Computed values

When brownmillerite-type dicalcium aluminate is calculated with HSE06, the computed widest gap near the Fermi level is 5.325 eV and the computed gap between filled and empty levels is 5.325 eV.
We ran PET-MAD-S 1.6 (machine-learned potential) on Ti9Zn3C2N (P-3m1) and found that its bulk modulus is 157 GPa.
When a Cd-on-Ga substitution (Cd_{Ga}) in titanium nickel gallium nitride (Ti4NiGaN2) (P-6m2) (on 1 of 4 sublattice sites) is calculated with PET-OMat-S (machine-learned potential), the substitution energy is 1.18 eV.
We ran revTPSS on the (010) surface of MgHg2S3 (Imm2) (18.4 Å film) and found that its electron affinity is 4.96 eV.